Calculated properties

Within r2SCAN meta-GGA, rhombohedral CaNiF6 [R-3, #148] (+3.6% equibiaxial strain in (11-20)) (remark: doubtful: two programs disagree under PBEsol) is found to have a power reflection coefficient at 589 nm of 12.07 % and a RI at 589 nm of 2.064.